Boltzmann equation in the hybrid HSE06 predicts that triclinic Rb2I4O11 in #1 (temperature: 300) has an average phonon linewidth-to-frequency ratio at 300 K from the Boltzmann transport equation with HSE06 of 8.65 %. Boltzmann equation in the hybrid HSE06 predicts that triclinic thallium antimony sulfide in #2 (temperature: 300) has an average phonon linewidth-to-frequency ratio at 300 K from the Boltzmann transport equation with HSE06 of 9.36 %.